Calculated properties

r2SCAN+rVV10 predicts that Bi<sub>3</sub>AsTe<sub>3</sub> (P2<sub>1</sub>/m) has an energy of formation of -0.13 eV/atom.
DFT-r2SCAN gives Pt<sub>2</sub>HfO<sub>6</sub> (Pnnm) an energy of formation of -1.64 eV/atom.
vdW-DF-cx predicts that gallium monoselenide (Pnnm) has an energy of formation of -0.47 eV/atom. Experimentally, GaSe (phase not stated) has a formation enthalpy of -161.2 kJ/mol.
DFT-PBEsol gives TiVO<sub>4</sub> (Cmmm) an energy of formation of -2.74 eV/atom.
DFT-r2SCAN gives BaOsIrB<sub>2</sub> (Cccm) an energy of formation of -0.44 eV/atom.
DFT-r2SCAN gives PbIn<sub>8</sub>O<sub>8</sub> (Fm-3m) an energy of formation of -1.25 eV/atom.
r2SCANh predicts that bismuth pyrotitanate (P2<sub>1</sub>) has an energy of formation of -2.42 eV/atom.
DFT-r2SCAN gives Li<sub>2</sub>V<sub>3</sub>Se<sub>4</sub> (P-3m1) an energy of formation of -1.13 eV/atom.
DFT-r2SCAN predicts that SrCa4Ir (C2/c) has an energy of formation of -0.15 eV/atom.
r2SCANh predicts that hafnium(IV) oxide (P2<sub>1</sub>/c) has an energy of formation of -3.76 eV/atom. In the lab, HfO2 (phase not stated) shows a formation enthalpy of -1140 kJ/mol (298 K).
DFT-r2SCAN gives V2CoNi4 (C2/m) an energy of formation of -0.18 eV/atom.
r2SCAN+D4 gives Li<sub>2</sub>Ge<sub>2</sub>S<sub>5</sub> (Pmm2) an energy of formation of -0.81 eV/atom.
DFT-r2SCAN predicts that BeAl<sub>2</sub>TiO<sub>6</sub> (Pnma) has an energy of formation of -3.27 eV/atom.
DFT-r2SCAN gives tantalum dioxide fluoride (P3<sub>1</sub>21) an energy of formation of -3.29 eV/atom.
r2SCAN+rVV10 predicts that titanium oxynitrate (Cmc2<sub>1</sub>) has an energy of formation of -1.13 eV/atom.
r2SCAN+rVV10 predicts that Sr<sub>3</sub>Ca<sub>6</sub>Sn<sub>2</sub>GeS<sub>12</sub> (P3m1) has an energy of formation of -1.96 eV/atom.
r2SCAN+U gives Ag<sub>2</sub>NiTeO<sub>6</sub> (R3) an energy of formation of -0.79 eV/atom.
DFT-r2SCAN predicts that TiRh<sub>2</sub>Be (Fm-3m) has an energy of formation of -0.87 eV/atom.
DFT-r2SCAN gives Cs<sub>2</sub>BaPbV<sub>2</sub>O<sub>8</sub> (P2<sub>1</sub>) an energy of formation of -2.52 eV/atom.
r2SCAN+rVV10 predicts that beryllium tungstate (I-4) has an energy of formation of -2.47 eV/atom.
r2SCANh predicts that BaNbO2N (P31) has an energy of formation of -2.56 eV/atom.
DFT-r2SCAN gives Ta<sub>3</sub>VB<sub>8</sub> (P6/mmm) an energy of formation of -0.70 eV/atom.
DFT-r2SCAN predicts that SrLaAsS (F-43m) has an energy of formation of -2.08 eV/atom.
DFT-r2SCAN gives MnHf<sub>2</sub>S<sub>4</sub> (Fd-3m) an energy of formation of -1.53 eV/atom.
DFT-r2SCAN gives Li2BeSiO4 (Pc) an energy of formation of -2.83 eV/atom.
DFT-r2SCAN gives Cr<sub>4</sub>RuC<sub>4</sub> (R3m) an energy of formation of 0.15 eV/atom.
DFT-r2SCAN predicts that MgZn<sub>2</sub>O<sub>3</sub> (Immm) has an energy of formation of -2.01 eV/atom.
r2SCAN+U gives RbCuO (R-3c) an energy of formation of -1.03 eV/atom.
r2SCAN+rVV10 predicts that RbNbS<sub>2</sub> (P-6m2) has an energy of formation of -1.38 eV/atom.
DFT-r2SCAN gives Lu<sub>3</sub>B<sub>5</sub>O<sub>12</sub> (Pmna) an energy of formation of -3.15 eV/atom.
r2SCAN+U gives SrHfV2O8 (P-1) an energy of formation of -2.97 eV/atom.
r2SCAN+rVV10 gives TlCu<sub>3</sub>In<sub>6</sub>GeSe<sub>13</sub> (R3) an energy of formation of -0.53 eV/atom.